Calculated properties

Q: What does r²SCAN+rVV10 give for Se<sub>5</sub>S (100) (#5)?
A: The surface energy γ is 0.17 J/m2.

Task: estimate the DFT (r2SCAN) result for the (103) surface of MgCuZn (Imma).
Answer: surface energy γ 1.35 J/m2

Q: What does DFT (r2SCAN) give for Li<sub>3</sub>Ti<sub>3</sub>V<sub>5</sub>Co<sub>8</sub>Si<sub>8</sub> (010) (#25) (without spin polarization)?
A: The surface energy γ is 2.47 J/m2.

Q: What does DFT (r2SCAN) give for Tm<sub>2</sub>Rh<sub>3</sub>Ge<sub>5</sub> (021) (#15)?
A: The surface energy γ is 1.25 J/m2.

Q: What does DFT (LDA) give for the (10-10) surface of IrPd11Au4Sn10Sb6 (P-3m1)?
A: The surface energy γ is 0.99 J/m2.

Q: What does r²SCAN+U+rVV10 give for Cu<sub>5</sub>O<sub>4</sub>Cl (201) (#11)?
A: The surface energy γ is 0.99 J/m2.

Q: What does DFT (r2SCAN) give for C11b NbSi<sub>2</sub> (110)?
A: The surface energy γ is 1.96 J/m2.

Q: What does DFT (r2SCAN) give for the (100) surface of Li8Ag32AuF39 (P4)?
A: The surface energy γ is 0.48 J/m2.